Computed values

## TiPtRhZn in I-4m2, using the TiPtNiZn cell parameters
HSE06 results
N(E) within ~0.2 eV of E_F: 0.326 states/eV per atom
mean magnitude of the group velocity on the Fermi surface: 7.150 10⁵ m/s

## L12 TiPd3 in Pm-3m, +2% biaxial strain in the (001) plane
PBEsol results
N(E) within ~0.2 eV of E_F: 0.567 states/eV per atom
mean magnitude of the group velocity on the Fermi surface: 2.038 10⁵ m/s
strain energy per atom: 9.508 meV/atom
direction-averaged in-plane stress σ_ip (positive for tension): 5.118 GPa

## HfIr2Cu in P4/mmm
r²SCAN+SOC results
N(E) within ~0.2 eV of E_F: 0.808 states/eV per atom

## Ti2NbGe3 in P-6m2
MS0 results
N(E) within ~0.2 eV of E_F: 0.501 states/eV per atom

## SbSeH in P-1
HSE06 results
N(E) within ~0.2 eV of E_F: 0.236 states/eV per atom

## CaAg3Zn2 in Cmmm
WC results
N(E) within ~0.2 eV of E_F: 0.441 states/eV per atom

## Pt3TeS5 in Cm
rev-vdW-DF2 results
N(E) within ~0.2 eV of E_F: 0.112 states/eV per atom

## TiPdP in P-62m, on the lattice of ScPdP
PBEsol results
N(E) within ~0.2 eV of E_F: 0.938 states/eV per atom

## Ta4CuPtAl4 in Amm2
r²SCAN+rVV10 results
N(E) within ~0.2 eV of E_F: 0.513 states/eV per atom

## TiTaWCu in F-43m
HSE06 results
N(E) within ~0.2 eV of E_F: 0.736 states/eV per atom
mean magnitude of the group velocity on the Fermi surface: 4.255 10⁵ m/s
Hill-averaged shear modulus G_H: 62.08 GPa
Young's modulus (Voigt–Reuss–Hill average): 168.5 GPa
stiffness matrix element C11: 260.1 GPa
stiffness matrix element C12: 164.1 GPa

## Al2In in C2/m
PBEsol results
N(E) within ~0.2 eV of E_F: 0.437 states/eV per atom
Hill-averaged shear modulus G_H: 12.22 GPa
Young's modulus (Voigt–Reuss–Hill average): 34.28 GPa
orientationally averaged unscreened plasma frequency: 11.70 eV
(ρλ)_avg over directions: 5.603 10⁻¹⁶ Ω m²
ν_VRH: 0.403

## In6LuScO2 in Fm-3m, using the Y6LuScO2 cell parameters
rev-vdW-DF2 results
N(E) within ~0.2 eV of E_F: 0.795 states/eV per atom